Computed values

Task: estimate the r2SCAN on HSE06 geometries result for a Ga-on-As antisite defect neighboring a missing As atom in gallium monoarsenide (q = 0, S = 1/2, approximately C1 symmetry).
Answer: N↑ − N↓ summed over all As atoms 0.37 electrons and N↑ − N↓ summed over all Ga atoms 0.63 electrons

Q: What does DD-PBE0 on HSE06 geometries give for As replacing N neighboring Fe replacing Ga in gallium mononitride (spin-5/2 defect with charge 0 in a roughly C_3v configuration)?
A: The N↑ − N↓ summed over all As atoms is 0.18 electrons, the N↑ − N↓ summed over all Fe atoms is 3.93 electrons, the N↑ − N↓ summed over all Ga atoms is 0.18 electrons and the N↑ − N↓ summed over all N atoms is 0.71 electrons.

Q: What does PBEsol on HSE06 geometries give for As on Si's site next to B on C's site in 4H-SiC in P63mc (4H polytype, charge +1, spin 1/2, on the quasi-cubic site of C and the quasi-cubic site of Si, about C1 symmetry) (remark: probably depends on the cell's size)?
A: The N↑ − N↓ summed over all As atoms is 0.00 electrons, the N↑ − N↓ summed over all B atoms is 0.19 electrons, the N↑ − N↓ summed over all C atoms is 0.65 electrons and the N↑ − N↓ summed over all Si atoms is 0.16 electrons.